## MgZn4S5 (P3m1), temp. 300 K
r2SCAN results
phononic part of the thermal conductivity for heat flow along the crystallographic a axis: 23 W m⁻¹ K⁻¹
κ_lat (b axis): 23 W m⁻¹ K⁻¹
κL,c: 13 W m⁻¹ K⁻¹